When a random alloy of Nb0.75Mo2.25B2 in P4/mbm is calculated with r2SCAN meta-GGA, the volume is 11.7 Å³/atom.
We ran r2SCAN+rVV10 on a random alloy of MoSe0.5Te1.5 in P63/mmc and found that its mean nearest neighbour distances (Mo–Se) is 2.54 Å and its mean nearest neighbour distances (Mo–Te) is 2.72 Å.
We ran r2SCAN with HSE06 band edges on Ca vacancy in CaSc2S4 in Pnma (remark: further charges may be stable) and found that its transition level above valence band (+2/0) is 0.06 eV, its transition level below conduction band (+2/0) is 2.21 eV, its transition level above valence band (0/-2) is 0.43 eV and its transition level below conduction band (0/-2) is 1.84 eV.
We ran r2SCAN meta-GGA on the (10-11) face of iron aluminum germanide (Fe3AlGe) in No. 166 (FeAl-terminated, with Ge beneath) and found that its surface energy is 1.80 J/m2.
We ran r2SCAN+rVV10 on CdBr2 (cadmium bromide) in No. 186 and found that its exfoliation energy is 12.4 meV/Å², its exfoliation energy is 57 meV/atom, its layer ionisation energy is 7.59 eV, its layer electron affinity is 3.61 eV and its layer thickness between outermost nuclei is 3.14 Å.
We ran HSE06 hybrid DFT on the (110) surface of La11Y5O24 in C2 (ending in LaO2 over La3O4, from the bulk band edges) and found that its ionization energy is 4.79 eV.
When interstitial Cu in delafossite LaCuO2 in R-3m (in the growth that favours it most) is calculated with r2SCAN with HSE06 band edges (remark: further charges may be stable), the formation energy with Fermi level at valence band top (charge +1) is -0.51 eV, the formation energy with Fermi level at valence band top (charge 0) is 2.19 eV and the formation energy with Fermi level at valence band top (charge -1) is 5.00 eV.
We ran r2SCAN meta-GGA on the (21-34) surface of LuBi3O6 in R-3 (ending in O over O and Bi2O, from the bulk band edges) and found that its ionization energy is 4.70 eV.
We ran r2SCAN+rVV10 on Pu(HF2)F3 in No. 15 and found that its sizes of spin moments (with spin-orbit coupling, Pu) is 3.25 μB.
As measured, SiO2 (P6222) has a cohesive energy of 1859 kJ/mol (β-quartz, 873 K, enthalpy of atomisation from thermochemical data) and a density of 2.53 g/cm³ (β-quartz, high-temperature form). We ran r2SCAN meta-GGA on SiO2 (silica) in No. 180 and found that its energy above hull is 10 meV/atom, its cohesive energy is 6.46 eV/atom and its density is 2.44 g/cm³.
We ran r2SCAN meta-GGA on the (001) face of La-Mg-Pt-Ag compound La2Mg4PtAg in No. 38 (terminated by half a layer of La, with La, 2 Mg and Pt beneath) and found that its work function is 2.52 eV.
When a sulfur interstitial in magnesium cadmium sulfide (Mg5CdS6) in No. 12 (in the growth that favours it most) is calculated with r2SCAN with HSE06 band edges, the formation energy with Fermi level in mid gap is 2.12 eV.
When a gallium–vacancy defect pair (Ga_Si–V_C) in 4H-silicon carbide in No. 186 is calculated with r2SCAN meta-GGA, the lowest energy found relative to the nearest pair (charge -1, 3.61 Å apart) is 0.76 eV.
We ran r2SCAN+U on the (010) face of groatite (NaCaMn2(HPO4)2(PO4)) (Na-terminated, with half a layer of H4O4 and 2 O beneath, from the bulk band edges) and found that its electron affinity is 1.40 eV.
We ran r2SCAN on a learned potential's paths on chromium vacancy migration in Ta-V-Cr compound Ta2VCr3 in No. 166 (path: the easiest) and found that its migration barrier is 1.39 eV.
We ran HSE06 hybrid DFT on the (101) face of cadmium beryllium oxide (CdBeO2) in No. 122 (terminated by half a layer of O, with Cd beneath, from the bulk band edges) and found that its ionization energy is 6.19 eV.
We ran r2SCAN meta-GGA on the (010) face of ruthenium iridium oxide (RuIrO4) in No. 65 (O-terminated, with RuIrO2 beneath) and found that its outer atoms move out from slab middle (O) is 0.02 Å.
When the (11-1) surface of Mn2O(BO3) in P21/c (ending in O over OB, from the bulk band edges) is calculated with HSE06 hybrid DFT, the electron affinity is 3.22 eV.
When a neutral S vacancy in ZnAl2S4 in Fd-3m (S-rich) is calculated with r2SCAN meta-GGA, the unrelaxed formation energy is 4.65 eV and the change of net moment is 0.0 μB.
We ran HSE06 hybrid DFT on the (011) face of Y(SO4)(OH) (yttrium hydroxysulfate) in No. 14 (terminated by O (out of SO), with O (out of YO), half a layer of H, Y (out of YO), 2 O, S (out of SO) and 2 O beneath, from the bulk band edges) and found that its ionization energy is 8.50 eV.
When the (101) face of strontium magnesium rhodium oxide (Sr2MgRhO6) in No. 87 (terminated by half a layer of Mg, with O beneath) is calculated with r2SCAN meta-GGA, the outer atoms move out from slab middle (Mg) is -0.44 Å.
When the (112) face of barium silver fluoride (Ba2AgF8) in No. 71 (F-terminated, with Ba beneath, from the bulk band edges) is calculated with HSE06 hybrid DFT, the ionization energy is 8.61 eV.
We ran PBE0 on Mg on Al's site next to a vacancy of Al in theta-Al2O3 in C2/m (remark: Mg_Al–v_Al(-3) may not be converged; Mg_Al–v_Al(-4) may not be converged; Mg_Al–v_Al can rearrange into a lower defect) and found that its transition level above valence band (-3/-4) is 3.17 eV.
We ran r2SCAN+U on the (10-1) surface of MnF3 in C2/c (ending in F over MnF) and found that its calculated gap at face is 0.73 eV.